## La4Ti3O12(10-14)/BaSrTi2O6(110) [perovskite (100)] interface
r²SCAN+rVV10 with HSE06 band edges results
ΔE_v (film relative to the substrate): -0.08 eV
ΔE_c (film relative to the substrate): 1.11 eV

## LiCl(100)/CsF(100) interface
r²SCAN+rVV10 with HSE06 band edges results
ΔE_v (film relative to the substrate): 0.08 eV
ΔE_c (film relative to the substrate): 0.62 eV

## P21/c TlAsS2(001) on F-43m AlAs(110)
r²SCAN+rVV10 with HSE06 band edges results
ΔE_v (film relative to the substrate): -0.31 eV
ΔE_c (film relative to the substrate): -0.14 eV

## AlInAs2(100) [zincblende (110)]/InGaAs2(100) [zincblende (110)] interface
r²SCAN+rVV10 results
remark: not checked against measurements
ΔE_v (film relative to the substrate): -0.25 eV
ΔE_c (film relative to the substrate): 0.65 eV

## ZnSiAs2(110)/Ca4Sb2O(001) interface
r²SCAN+rVV10 with HSE06 band edges results
ΔE_v (film relative to the substrate): -0.40 eV
ΔE_c (film relative to the substrate): -0.07 eV

## Si2N2O(110)/SrMnO3(111) interface
r²SCAN+rVV10 with HSE06 band edges results
ΔE_v (film relative to the substrate): 0.27 eV
ΔE_c (film relative to the substrate): 4.97 eV

## GaP(110)/Ga2AsP(100) [zincblende (110)] interface
r²SCAN+rVV10 with HSE06 band edges results
remark: not checked against measurements
ΔE_v (film relative to the substrate): -0.37 eV
ΔE_c (film relative to the substrate): 0.08 eV

## P-4m2 InGaP2(100) [zincblende (110)] on Pm-3m SrTiO3(110)
r²SCAN+rVV10 with HSE06 band edges results
ΔE_v (film relative to the substrate): 2.94 eV
ΔE_c (film relative to the substrate): 1.39 eV